Simulation summary

ordered PbGe0.5Si0.5O4 (C2/m); SevenNet-l3i5 (machine-learned potential); wavenumber of the lowest-lying optical phonon at the Brillouin zone centre (negative if imaginary): 63.02 cm-1
ordered Ga1.5Al0.5NSb (Cmm2); MACE-MPA-0 (machine-learned potential) (remark: doubtful: it relaxed to a cell whose proportions differ from the given one's by over 8%); wavenumber of the lowest-lying optical phonon at the Brillouin zone centre (negative if imaginary): -46.68 cm-1
ordered Sn0.125Si0.875C (Pm); DFT-PBEsol; wavenumber of the lowest-lying optical phonon at the Brillouin zone centre (negative if imaginary): 119.6 cm-1; average electronic part of the relative permittivity: 7.566; static refractive index n(0) averaged over directions: 2.751
nickel monoaluminide (R-3m), (0001) plane strained biaxially by -0.8%; PET-OMat-S (machine-learned potential); wavenumber of the lowest-lying optical phonon at the Brillouin zone centre (negative if imaginary): 192.0 cm-1
ordered ScIn0.5Ga0.5O3 (P-6m2); SevenNet-l3i5 (machine-learned potential); wavenumber of the lowest-lying optical phonon at the Brillouin zone centre (negative if imaginary): -100.4 cm-1
ordered Sc0.5Al0.5N (P4/mmm); DFT-PBEsol; wavenumber of the lowest-lying optical phonon at the Brillouin zone centre (negative if imaginary): 183.3 cm-1
ordered Cd0.75Zn0.25Se (R-3m); PET-OMat-S (machine-learned potential); wavenumber of the lowest-lying optical phonon at the Brillouin zone centre (negative if imaginary): -52.25 cm-1
RbN2 (I4/mmm), +1.5% (100) biaxial strain, out-of-plane dimension fixed; DFT-r2SCAN; wavenumber of the lowest-lying optical phonon at the Brillouin zone centre (negative if imaginary): 164.0 cm-1
cubic BaMoO3, pressurized to 10 GPa; DFT-PBE; wavenumber of the lowest-lying optical phonon at the Brillouin zone centre (negative if imaginary): 148.1 cm-1
CrSi2 (P6422), -2.4% uniaxial strain along [0001]; PET-MAD-S 1.6 (machine-learned potential); wavenumber of the lowest-lying optical phonon at the Brillouin zone centre (negative if imaginary): 199.7 cm-1
niobium monoarsenide (P63/mmc); PET-OMAD-S (machine-learned potential); wavenumber of the lowest-lying optical phonon at the Brillouin zone centre (negative if imaginary): 167.6 cm-1
ZrSSe, ultrathin sheet, +0.5% in-plane biaxial strain; SevenNet-l3i5+D3(BJ) (machine-learned potential); wavenumber of the lowest-lying optical phonon at the Brillouin zone centre (negative if imaginary): 121.7 cm-1
Mn6Zn2BN (P4/mmm); MACE-MPA-0 (machine-learned potential); wavenumber of the lowest-lying optical phonon at the Brillouin zone centre (negative if imaginary): 108.1 cm-1
NbRu (P-6m2); MACE-MPA-0 (machine-learned potential); wavenumber of the lowest-lying optical phonon at the Brillouin zone centre (negative if imaginary): 53.36 cm-1
anatase-type zirconium oxide (I41/amd), -2.25% axial strain in the [001] direction; DFT-PBEsol; wavenumber of the lowest-lying optical phonon at the Brillouin zone centre (negative if imaginary): 134.6 cm-1; average electronic part of the relative permittivity: 4.490; static refractive index n(0) averaged over directions: 2.119; birefringence Δn (ne − no): -0.050; vs lab value: unstrained ZrO2 (baddeleyite, P21/c): size of the birefringence 0.07 (greatest minus least index); unstrained ZrO2 (phase not stated): electronic permittivity 4.8 (from refractive index squared), refractive index 2.13
hcp Rh (P63/mmc), +2.4% uniaxial strain along [11-20], other dimensions held; PET-OMat-S (machine-learned potential); wavenumber of the lowest-lying optical phonon at the Brillouin zone centre (negative if imaginary): 133.2 cm-1
Tl2TeCl6 (Fm-3m), +2% uniaxial strain along [001], other dimensions held; PET-MAD-S 1.6 (machine-learned potential); wavenumber of the lowest-lying optical phonon at the Brillouin zone centre (negative if imaginary): -44.96 cm-1
ordered Zr0.5Ti0.5O2 (I-4m2), (001) plane strained biaxially by -3%; rigid-ion Morse (force field); wavenumber of the lowest-lying optical phonon at the Brillouin zone centre (negative if imaginary): 222.7 cm-1
rock-salt BaS (Fm-3m), +1% uniaxial strain along [001]; DFT-PBEsol; wavenumber of the lowest-lying optical phonon at the Brillouin zone centre (negative if imaginary): 132.5 cm-1; average electronic part of the relative permittivity: 4.983; vs lab value: unstrained BaS (rock-salt, Fm-3m): electronic permittivity 4.5
Janus SnSSe (P3m1); optB88-vdW; wavenumber of the lowest-lying optical phonon at the Brillouin zone centre (negative if imaginary): 134.2 cm-1
titanium orthosilicate (Cmmm); DFT-PBE; wavenumber of the lowest-lying optical phonon at the Brillouin zone centre (negative if imaginary): -31.02 cm-1
titanium disulphide (P63/mmc); rVV10; wavenumber of the lowest-lying optical phonon at the Brillouin zone centre (negative if imaginary): 24.47 cm-1
YAl3Ga2N6 (P3m1), (0001) plane strained biaxially by -2.4%; PET-OMat-S (machine-learned potential); wavenumber of the lowest-lying optical phonon at the Brillouin zone centre (negative if imaginary): 82.30 cm-1
Sr2AsF (P4/mmm), -3% (001) biaxial strain, out-of-plane dimension fixed; DFT (LDA); wavenumber of the lowest-lying optical phonon at the Brillouin zone centre (negative if imaginary): -33.69 cm-1